First-principles data

amorphous indium zinc oxide with an atomic In:Zn ratio of 1:1, In atom (neighbours O at 2.08, 2.12, 2.23 and 2.41 Å; nearest metal Zn at 2.94 Å; 1.69 Å from the defect) with the most spin in its sphere at an O vacancy (charge +1; the missing O was bonded to 1 In and 3 Zn; nearest metals In at 1.7 Å, Zn at 2.2 Å, Zn at 2.4 Å, Zn at 2.9 Å and Zn at 3.3 Å); r2SCAN (remark: not checked against measurements; a learned potential made the glass; it may ionize in a larger cell; this method's Ga and In couplings were 30 to 70% too small in two measured radicals; the isotropic part lacks core polarization; this form is never the stable one in HSE06); ¹¹⁵In hyperfine tensor average (Axx + Ayy + Azz)/3 3535 MHz; smallest-magnitude eigenvalue of the In-115 hyperfine matrix 3460 MHz; second-strongest principal hyperfine coupling to the indium-115 nucleus 3465 MHz; ¹¹⁵In HFCC (largest-magnitude principal component) 3681 MHz
InGaZnO4 in the amorphous state, In atom (neighbours O at 2.10, 2.13, 2.15, 2.18, 2.29 and 2.31 Å; nearest metal Zn at 3.10 Å; 4.4 Å from the defect) at an O vacancy holding one H (charge 0; as H on metal; the missing O was bonded to 1 In, 1 Ga and 1 Zn; nearest metals Ga at 1.6 Å, In at 1.8 Å, Ga at 2.6 Å, Ga at 3.5 Å and Ga at 3.6 Å); LAK on r²SCAN geometries (remark: not checked against measurements; a learned potential made the glass; the structure isn't a minimum in HSE06; the isotropic part lacks core polarization; this form is never the stable one in HSE06); ¹¹⁵In hyperfine tensor average (Axx + Ayy + Azz)/3 60.0 MHz; smallest-magnitude eigenvalue of the In-115 hyperfine matrix 58.2 MHz; second-strongest principal hyperfine coupling to the indium-115 nucleus 58.4 MHz; ¹¹⁵In HFCC (largest-magnitude principal component) 63.3 MHz
amorphous indium gallium oxide with an atomic In:Ga ratio of 1:2, In atom (neighbours O at 2.05, 2.05, 2.07 and 2.16 Å; nearest metal Ga at 3.15 Å; 2.72 Å from the defect) at an O vacancy (charge +1; the missing O was bonded to 2 In and 1 Ga; nearest metals Ga at 1.9 Å, In at 2.7 Å, Ga at 3.0 Å, Ga at 3.2 Å and In at 3.2 Å); r2SCAN (remark: not checked against measurements; a learned potential made the glass; it may ionize in a larger cell; this method's Ga and In couplings were 30 to 70% too small in two measured radicals; the isotropic part lacks core polarization; this form is never the stable one in HSE06); ¹¹⁵In hyperfine tensor average (Axx + Ayy + Azz)/3 60.3 MHz; smallest-magnitude eigenvalue of the In-115 hyperfine matrix 59.4 MHz; second-strongest principal hyperfine coupling to the indium-115 nucleus 59.5 MHz; ¹¹⁵In HFCC (largest-magnitude principal component) 61.9 MHz
amorphous indium zinc oxide with an atomic In:Zn ratio of 1:3, In atom (neighbours O at 2.13, 2.17, 2.18, 2.19 and 2.24 Å; nearest metal Zn at 3.06 Å; 4.44 Å from the defect) at an O vacancy (charge +1; the missing O was bonded to 1 In and 3 Zn; nearest metals In at 1.9 Å, Zn at 2.0 Å, Zn at 2.1 Å, Zn at 2.3 Å and Zn at 3.4 Å); LAK on r²SCAN geometries (remark: not checked against measurements; a learned potential made the glass; it may ionize in a larger cell; the isotropic part lacks core polarization; this form is never the stable one in HSE06); ¹¹⁵In hyperfine tensor average (Axx + Ayy + Azz)/3 59.4 MHz; smallest-magnitude eigenvalue of the In-115 hyperfine matrix 58.2 MHz; second-strongest principal hyperfine coupling to the indium-115 nucleus 58.7 MHz; ¹¹⁵In HFCC (largest-magnitude principal component) 61.5 MHz
amorphous indium gallium oxide with an atomic In:Ga ratio of 3:1, In atom (neighbours O at 2.07, 2.16, 2.18, 2.31 and 2.37 Å; nearest metal In at 3.23 Å; 2.38 Å from the defect) at an O vacancy (charge +1; the missing O was bonded to 4 In; nearest metals In at 2.2 Å, In at 2.3 Å, In at 2.3 Å, In at 2.4 Å and In at 3.6 Å); HSE06 on r²SCAN geometries (remark: not checked against measurements; a learned potential made the glass; it may ionize in a larger cell; this method's Ga and In couplings were 30 to 70% too small in two measured radicals; the isotropic part lacks core polarization; this form is never the stable one in HSE06); ¹¹⁵In hyperfine tensor average (Axx + Ayy + Azz)/3 402 MHz; smallest-magnitude eigenvalue of the In-115 hyperfine matrix 389 MHz; second-strongest principal hyperfine coupling to the indium-115 nucleus 389 MHz; ¹¹⁵In HFCC (largest-magnitude principal component) 429 MHz
a-InGaZnO (In:Ga:Zn = 5:1:6), In atom (neighbours O at 2.13, 2.14, 2.23, 2.23, 2.25 and 2.43 Å; nearest metal Zn at 3.29 Å; 3.11 Å from the defect) at interstitial H (charge 0; as H on metal; nearest metals Ga at 1.8 Å, Zn at 2.6 Å, Zn at 2.7 Å, Ga at 2.7 Å and In at 3.1 Å); LAK on r²SCAN geometries (remark: a learned potential made the glass; the isotropic part lacks core polarization; this form is never the stable one in HSE06); ¹¹⁵In hyperfine tensor average (Axx + Ayy + Azz)/3 -53.8 MHz; smallest-magnitude eigenvalue of the In-115 hyperfine matrix -51.7 MHz; second-strongest principal hyperfine coupling to the indium-115 nucleus -52.1 MHz; ¹¹⁵In HFCC (largest-magnitude principal component) -57.6 MHz
a-InGaZnO (In:Ga:Zn = 1:2:1), In atom (neighbours O at 2.09, 2.18, 2.20, 2.22 and 2.23 Å; nearest metal Ga at 3.26 Å; 2.3 Å from the defect) at an O vacancy (charge +1; the missing O was bonded to 2 In and 1 Ga; nearest metals Ga at 1.9 Å, In at 2.2 Å, In at 2.3 Å, Zn at 2.9 Å and In at 3.7 Å); HSE06 on r²SCAN geometries (remark: not checked against measurements; a learned potential made the glass; this method's Ga and In couplings were 30 to 70% too small in two measured radicals; the isotropic part lacks core polarization; this form is never the stable one in HSE06); ¹¹⁵In hyperfine tensor average (Axx + Ayy + Azz)/3 212 MHz; smallest-magnitude eigenvalue of the In-115 hyperfine matrix 200 MHz; second-strongest principal hyperfine coupling to the indium-115 nucleus 200 MHz; ¹¹⁵In HFCC (largest-magnitude principal component) 234 MHz
amorphous indium zinc oxide with an atomic In:Zn ratio of 1:2, In atom (neighbours O at 2.13, 2.14, 2.14, 2.21, 2.21 and 2.51 Å; nearest metal Zn at 3.14 Å; 4.32 Å from the defect) at interstitial H (charge 0; as H on metal; nearest metals Zn at 1.7 Å, Zn at 1.8 Å, Zn at 2.9 Å, In at 3.1 Å and Zn at 3.2 Å); r2SCAN (remark: a learned potential made the glass; this method's Ga and In couplings were 30 to 70% too small in two measured radicals; the isotropic part lacks core polarization; this form is never the stable one in HSE06); ¹¹⁵In hyperfine tensor average (Axx + Ayy + Azz)/3 -38.8 MHz; smallest-magnitude eigenvalue of the In-115 hyperfine matrix -38.5 MHz; second-strongest principal hyperfine coupling to the indium-115 nucleus -38.9 MHz; ¹¹⁵In HFCC (largest-magnitude principal component) -39.2 MHz
amorphous In-Ga oxide (In:Ga = 1:5), In atom (neighbours O at 2.06, 2.11, 2.14, 2.14, 2.41 and 2.52 Å; nearest metal Ga at 2.92 Å; 3.45 Å from the defect) at interstitial H (charge 0; as H on metal; nearest metals Ga at 2.2 Å, Ga at 2.9 Å, In at 3.1 Å, Ga at 3.3 Å and Ga at 3.3 Å); LAK on r²SCAN geometries (remark: a learned potential made the glass; the structure isn't a minimum in HSE06; the isotropic part lacks core polarization; this form is never the stable one in HSE06); ¹¹⁵In hyperfine tensor average (Axx + Ayy + Azz)/3 -15.3 MHz; smallest-magnitude eigenvalue of the In-115 hyperfine matrix -14.5 MHz; second-strongest principal hyperfine coupling to the indium-115 nucleus -15.4 MHz; ¹¹⁵In HFCC (largest-magnitude principal component) -16.0 MHz
a-InGaZnO (In:Ga:Zn = 1:3:6), In atom (neighbours O at 2.14, 2.17, 2.17, 2.17, 2.23 and 2.27 Å; nearest metal Zn at 3.01 Å; 7.01 Å from the defect) at an O vacancy (charge +1; the missing O was bonded to 1 In, 1 Ga and 1 Zn; nearest metals In at 2.1 Å, Ga at 2.2 Å, Zn at 2.4 Å, Zn at 3.2 Å and Ga at 3.2 Å); r2SCAN (remark: not checked against measurements; a learned potential made the glass; it may ionize in a larger cell; this method's Ga and In couplings were 30 to 70% too small in two measured radicals; the isotropic part lacks core polarization; this form is never the stable one in HSE06); ¹¹⁵In hyperfine tensor average (Axx + Ayy + Azz)/3 75.8 MHz; smallest-magnitude eigenvalue of the In-115 hyperfine matrix 75.1 MHz; second-strongest principal hyperfine coupling to the indium-115 nucleus 75.3 MHz; ¹¹⁵In HFCC (largest-magnitude principal component) 76.9 MHz
a-InGaZnO (In:Ga:Zn = 1:3:2), In atom (neighbours O at 2.04, 2.07, 2.09 and 2.14 Å; nearest metal Zn at 3.29 Å; 2.37 Å from the defect) at an O vacancy (charge +1; the missing O was bonded to 2 In, 1 Ga and 1 Zn; nearest metals In at 2.1 Å, Zn at 2.2 Å, In at 2.4 Å, Ga at 3.0 Å and Zn at 3.1 Å); LAK on r²SCAN geometries (remark: not checked against measurements; a learned potential made the glass; the isotropic part lacks core polarization; this form is never the stable one in HSE06); ¹¹⁵In hyperfine tensor average (Axx + Ayy + Azz)/3 109 MHz; smallest-magnitude eigenvalue of the In-115 hyperfine matrix 102 MHz; second-strongest principal hyperfine coupling to the indium-115 nucleus 104 MHz; ¹¹⁵In HFCC (largest-magnitude principal component) 121 MHz
a-InGaZnO (In:Ga:Zn = 1:4:1), In atom (neighbours O at 2.11, 2.11, 2.13, 2.16, 2.30 and 2.33 Å; nearest metal Ga at 3.03 Å; 3.62 Å from the defect) at an O vacancy (charge +1; the missing O was bonded to 2 Ga and 1 Zn; nearest metals Zn at 1.8 Å, Ga at 1.8 Å, Ga at 2.3 Å, Zn at 3.5 Å and In at 3.6 Å); HSE06 on r²SCAN geometries (remark: not checked against measurements; a learned potential made the glass; this method's Ga and In couplings were 30 to 70% too small in two measured radicals; the isotropic part lacks core polarization; this form is never the stable one in HSE06); ¹¹⁵In hyperfine tensor average (Axx + Ayy + Azz)/3 35.0 MHz; smallest-magnitude eigenvalue of the In-115 hyperfine matrix 34.3 MHz; second-strongest principal hyperfine coupling to the indium-115 nucleus 34.3 MHz; ¹¹⁵In HFCC (largest-magnitude principal component) 36.3 MHz